First-principles data

With SevenNet-0 (machine-learned potential), we obtain for defect chalcopyrite zinc aluminum selenide an enthalpy of formation of -0.85 eV atom⁻¹. Calculations on Zn2HfSnO6 in R3, No. 146 with PBEsol yield a computed widest gap in the density of states around EF of 2.421 eV and a computed gap between the highest occupied and lowest unoccupied levels of 2.421 eV. With LDA, we obtain for a thin (111)-oriented layer of cesium hexachlorogermanate (ca. 11 Å thick, outermost cesium exchanged for silver) a mean nearest-neighbour distance of 2.434 Å, a vertical height h between the lowest and highest atoms of 8.392 Å and a shortest interatomic distance between a substituted site and the remainder of the film of 2.438 Å. With HSE06, we obtain for Na4Li2MnCl8 in I4/mmm, No. 139 a magnetic moment of 0.33 μB/atom. Calculations on Cu3Sn in P63/mmc, No. 194 with r2SCAN yield a lattice constant a of 5.529 Å, a unit-cell edge length c of 4.257 Å, a mass per unit volume of 9.117 g cm⁻³, a mean nearest-neighbour distance of 2.613 Å and a minimum atomic pair distance r_min of 2.575 Å. Experiment gives Cu3Sn (orthorhombic Cu3Ti type, Pmmn) a density of 8.9 g/cm³. Calculations on TiVMo2S8 in P-1, No. 2 with rVV10 yield a magnetic moment of 0.08 μB/atom. With PET-OMAD-S (machine-learned potential), we obtain for the neutral point defect V_S in ordered Bi2Se0.5S0.5 in P-3m1, No. 164 (36 atoms per supercell, pure elements as reference) (remark: doubtful: it includes the strain energy of another functional's geometry) a ΔEf of 1.18 eV. With MACE-MPA-0 (machine-learned potential), we obtain for Cd2Zn4S3Te3 in Cm, No. 8 an enthalpy of formation of -0.56 eV atom⁻¹. Calculations on InGaTe5 in I-4 with PET-OMat-S (machine-learned potential) yield a cell volume per atom of 35.7 Å³/atom. Calculations on the (10-10) surface of Sc2CO in R-3m (5.6 Å film) with r2SCAN yield a surface energy γ of 2.89 J/m^2. Calculations on the neutral point defect V_Sc (site 1 of 2) in Sc4In3N7 in C2/m, No. 12 (42-atom supercell) with PBEsol yield a maximum local spin moment of 0.164 μ_B. With PBEsol, we obtain for the neutral point defect V_N (next to 2 Hf and 3 Mo) in HfMoN2 in P-6m2, No. 187 (32 atoms per supercell, pure elements as reference) a ΔEf of 1.81 eV. Calculations on Co2Si-type dinickel germanide with PBEsol yield a lattice constant a of 5.047 Å, a unit cell dimension b of 3.794 Å, a unit-cell edge length c of 7.192 Å, a mass per unit volume of 9.166 g cm⁻³, a mean nearest-neighbour distance of 2.361 Å and a minimum atomic pair distance r_min of 2.345 Å. With LDA, we obtain for GeBiSbSe4 in R3m, No. 160 a bulk modulus K of 48 GPa. With HSE06, we obtain for a 2D sheet of tungsten disulphide an ionization potential of 6.10 eV. With PBEsol, we obtain for the neutral point defect V_Co (site 2 of 2) in LiCo3O6 in C2/m, No. 12 (30-atom supercell) a computed gap between the highest occupied and lowest unoccupied levels of 0.000 eV.